Compound & Symmetry & Theory & Calculated band gap Eg [eV] \\
\hline
Al2WMo & Fm-3m & PBEsol+DMFT & 0.00 \\